Compound  Theory  Pinning factor S
Ca on 3-plane MgS on GaP(110)  PBEsol line-up and work functions (HSE06 valence edge cancels)  0.35